DFT results

crystal & space group & method & result & lab value \\
\hline
orthorhombic ScTi$_{2}$Mn & Immm & DFT-r2SCAN & largest atomic moment 3.65 μB; magnetisation 0.03 T; size of the spin polarisation at Fermi level 10 %; lead of parallel spins over the best other order 56 meV per magnetic atom & - \\
rhombohedral K$_{4}$MgP$_{2}$ & R$\bar{3}$m & LAK & density 1.60 g/cm³; energy above competing phases 64 meV/atom & - \\
inverse spinel dimagnesium titanate & Imma & DFT-r2SCAN & energy of formation -3.14 eV per atom & Mg2TiO4 (Fd-3m): formation enthalpy = -2164 kJ/mol (298 K) \\
monoclinic Ni$_{2}$CuSi$_{2}$ & C2/c & DFT-r2SCAN & energy of formation -0.36 eV per atom & - \\